Computed values

r²SCAN+rVV10 predicts that single In atom on freestanding 1T-HfSe2 monolayer with one Se vacancy in the top Se layer (relaxed adsorption configuration, approached from below) (remark: this method missed its lab check) has a height above the sheet's mid-plane of -3.56 Å. r²SCAN+rVV10 predicts that a single Al atom on a free-standing 1H-MoS2 sheet one layer thick, with one S vacancy on its upper face, stretched 2% biaxially (relaxed adsorption configuration, approached from below) (remark: this method missed its lab check) has a height above the sheet's mid-plane of -3.24 Å. r²SCAN+rVV10 predicts that single Mo atom on freestanding 1T-SnS2 monolayer with one S vacancy in the top S layer (at the first-order saddle point of the penetration path) (remark: the highest hop lies on one face, not in the crossing) has a height above the sheet's mid-plane of 1.78 Å, a Bader charge of Mo of 0.84 e, a Hirshfeld moment of Mo of 2.45 μB, a net spin moment of 2 μB, a shortest Mo-S distance of 2.33 Å and a shortest Mo-Sn distance of 2.72 Å. r²SCAN+rVV10 gives single Hf atom on freestanding 1H-MoS2 monolayer with one S vacancy in the top S layer (at the first-order saddle point of the penetration path) a height above the sheet's mid-plane of -1.78 Å, a Bader charge of Hf of 1.65 e, a Hirshfeld moment of Hf of 0.01 μB, a net spin moment of 0 μB, a shortest Hf-S distance of 2.32 Å and a shortest Hf-Mo distance of 2.58 Å. r²SCAN+rVV10 gives Pd adatom on free-standing single-layer 1T-PtSe2 with a V_Pt monovacancy (at its adsorption site for approach from above) (remark: this method missed its lab check) a height above the sheet's mid-plane of 2.87 Å. r²SCAN+rVV10 predicts that single Ni atom on freestanding monolayer 1H-WS2 with one W and three adjacent S atoms removed from the upper face (at the first-order saddle point of the penetration path) has a height above the sheet's mid-plane of -0.18 Å, a Bader charge of Ni of 0.30 e, a Hirshfeld moment of Ni of 0.30 μB, a net spin moment of 2 μB, a shortest Ni-S distance of 2.15 Å and a shortest Ni-W distance of 2.79 Å. r²SCAN+rVV10 gives single Sb atom on freestanding 1T-ZrS2 monolayer with one S vacancy in the top S layer (at its adsorption site for approach from above) (remark: this method missed its lab check) a height above the sheet's mid-plane of 2.04 Å. r²SCAN+rVV10 predicts that Al single atom + V_S(top) in free-standing GaS monolayer (at the first-order saddle point of the penetration path) has a height above the sheet's mid-plane of -2.60 Å, a Bader charge of Al of 2.24 e, a Hirshfeld moment of Al of 0.08 μB, a net spin moment of 1 μB, a shortest Al-S distance of 2.13 Å and a deformation energy of the sheet of 5.56 eV. r²SCAN+rVV10 predicts that a single Cu atom on a free-standing 1H-MoS2 sheet one layer thick, with one S vacancy on its upper face, stretched 2% biaxially (at the first-order saddle point of the penetration path) has a height above the sheet's mid-plane of -1.41 Å, a Bader charge of Cu of 0.35 e, a Hirshfeld moment of Cu of 0.02 μB, a net spin moment of 1 μB, a shortest Cu-S distance of 2.08 Å and a shortest Cu-Mo distance of 2.60 Å. r²SCAN+rVV10 predicts that one Cr atom on free-standing monolayer 1H-MoS2 with two neighbouring S vacancies in the upper face (where it lands from below) (remark: this method missed its lab check) has a height above the sheet's mid-plane of -2.94 Å. r²SCAN+rVV10 predicts that a single Ru atom on a free-standing 1H-MoS2 sheet one layer thick, with one S vacancy on its upper face, stretched 6% biaxially (relaxed adsorption configuration, approached from below) (remark: this method missed its lab check) has a height above the sheet's mid-plane of -1.09 Å. r²SCAN+rVV10 gives a single W atom on a free-standing 1H-MoS2 sheet one layer thick, with one S vacancy on its upper face, stretched 2% biaxially (in its most strongly bound position) a height above the sheet's mid-plane of 1.07 Å, a Bader charge of W of 0.70 e, a Hirshfeld moment of W of 0.00 μB, a net spin moment of 0 μB, a shortest W-Mo distance of 2.42 Å and a shortest W-S distance of 2.45 Å.